Simulation summary

Task: estimate the r2SCAN+U result for V3Tc2F15 [C2].
Answer: calculated band gap 0.0 eV

Task: estimate the HSE06 hybrid DFT result for BiOF [Pbcm].
Answer: net moment 0.0 μB/atom

Task: estimate the r2SCAN meta-GGA result for La4NiPtSb4 [P2_1/m].
Answer: bulk modulus 75 GPa

Task: estimate the r2SCAN meta-GGA result for Nb3Ni4Sb4 [Pmm2] (nonmagnetic calculation).
Answer: density 8.00 g/cm³, cohesive energy 4.64 eV/atom and states at Fermi level 0.78 per eV per atom